Computed values

Crystal, Space group, System, Functional, Remark, Result
reaction of the SiGe model cluster GeH₃-SiH₃ with HF₂⁻ and NH₄⁺ in water that breaks the Ge–Si bond, -, "3 further explicit waters, etchant at 1 mol/L, its parts already together, direct path with no adduct", ωB97M-V/C-PCM//B3LYP-D4, this method missed its lab check, "Gibbs free energy of association of the separated reactants into the reactant complex at 25 °C 41.4 kJ mol⁻¹; transition-state free energy relative to infinitely separated reactants at 25 °C (Ge–F bond forms as Ge–Si bond breaks, with H transfer) 170.5 kJ mol⁻¹; G(product complex) − G(separated reactants) at 25 °C 15.6 kJ mol⁻¹"
amorphous InGaZnO₄ with 6.9 OH/nm², -, "band of the O-H stretch of hydrogen-bonded OH bonded to two Zn (one mode per cell) at the reacting site after the step O-H* + WF6 → O-WF5* + HF, 1.2 nm² cell", r²SCAN+rVV10, "not checked against measurements; one small patch, and a learned potential made the glass; the product may have lower forms", IR intensity per cell with the field normal to the surface 60 km/mol
"SiO₂(101) (α-cristobalite, 4.9 single silanols/nm²)", -, "reaction O-La(iPrCp)2* + H2O + H2O → O-La(iPrCp)(OH)* + iPrCpH + H2O (co-reactant's ligand exchange; following O-H* + La(iPrCp)3 → O-La(iPrCp)2* + iPrCpH; the grafted La is bonded to two O and two OH of the surface), 1.63 nm² cell", r²SCAN+rVV10, this method missed its lab check on barriers; a higher saddle may lie on the way, intrinsic activation energy (adsorbed state to transition state) 1.45 eV; ΔE‡ relative to separated reactants -0.27 eV; reverse barrier from the adsorbed products 0.74 eV; effective barrier with desorption included (largest climb from any state to a later one along the reaction path) 2.21 eV
rutile GeO2, P42/mnm, "N on O's site next to a vacancy of O, charge 0, spin 1/2, about C2v symmetry, nucleus: Ge with 5 O at 1.83 to 1.87 Å, with the most spin", PBEsol on HSE06 geometries, "this charge is never the stable one; the sign means little, as η is near 1", germanium-73 quadrupole coupling constant (QCC) 17.3 MHz
amorphous In-Ga oxide (In:Ga = 1:1), -, "O atom (neighbours Ga at 1.81 Å (which has 4 O), In at 2.07 Å (6 O), In at 2.17 Å (5 O)), defect-free, quenched sample 5, 1 eV broadening, energy scale calibrated to ZnO's measured peak", r²SCAN with half a core hole, such values missed their lab check; a learned potential made the glass, "E_onset (O K-edge, σ = 0.25 Mb) 531.87 eV; center of gravity of the O K-edge absorption from 528 to 548 eV 538.89 eV; oxygen K-edge absorption peak energy (1st of 3 peaks) 535.5 eV; photon energy of O K-edge absorption peak 2 of 3 538.6 eV; E_peak (O K-edge absorption, peak 3 of 3) 541.8 eV"
rutile SnO2, P42/mnm, "Tc on Sn's site, charge 0, spin 3/2, about D2h symmetry, nucleus: Sn with 6 O at 2.06 to 2.07 Å, 3.71 Å from the atom with the most spin, mean of 4 alike, the lower in isotropic coupling's size of 2 such", HSE06 hybrid DFT, -, integrated spin magnetization in the atom's Voronoi volume 0.003 electrons; N_s↑ − N_s↓ in the atom's PAW sphere 0.002 electrons; local p-channel spin population (PAW-sphere projection) 0.002 electrons; integrated d spin density inside the atomic PAW sphere 0.001 electrons
amorphous Ga-Zn-O with Ga:Zn = 1:5, -, "Ga atom (bonded to 4 O; 2.64 Å from the defect) at interstitial H (charge +1; as a hydroxyl; nearest metals Zn at 2.4 Å, Ga at 2.5 Å, Zn at 2.6 Å, Ga at 2.6 Å and Zn at 2.8 Å)", r2SCAN meta-GGA, "such values missed their lab check; a learned potential made the glass; the sign means little, as η is near 1", nuclear quadrupole coupling constant C_Q of ⁷¹Ga -4.5 MHz; asymmetry parameter η of the electric field gradient tensor 0.90
zinc-blende GaSb, #216, potassium replacing gallium (KGa), DD-RSH-CAM, "an unsure finite-size correction; spin-orbit coupling matters here, and is left out; not converged with the cell's size", (0/2-) CTL above the VBM 0.37 eV; (0/2-) CTL below the CBM 0.64 eV
bromellite (BeO), -, "vacancy-assisted diffusion of substitutional titanium on beryllium sites, path: the lowest for long-range travel within one plane, charge 0", HSE06 hybrid DFT, not checked against measurements, migration energy 2.42 eV
bare Mo(110), -, "band of the rock of CH3 bonded to Mo and Si (mixed with the rock of CH3 bonded to Si; the highest in wavenumber of 3 such; one mode per cell) at the reacting site after the step SiMe3(NMe2) → SiMe3* + NMe2*, 1.1 nm² cell", rev-vdW-DF2, such values missed their lab check in r2SCAN+rVV10; the product may have lower forms, harmonic normal-mode frequency 827 cm^-1
the reaction CN* → C* + N* on Ir(211) precovered with 3.7 CHC per nm², -, 1.09 nm² cell, RPBE//rev-vdW-DF2, not checked against measurements; the search may have missed a lower arrangement of the layer, reaction energy with each species adsorbed separately 0.80 eV
C, #227, "substitutional chlorine dopant (ClC), net spin 1 μB at charge +2 and 2 μB at charge +1", HSE06 hybrid DFT, the spin is unsure; such energies were too low in their lab check, vertical emission energy for radiative electron capture at charge state +2 3.42 eV; vertical electron photoionization energy of the defect in charge state +1 4.63 eV; vertical photoluminescence energy for hole capture at charge +1 0.66 eV; vertical photoionisation energy for hole release from charge state +2 1.88 eV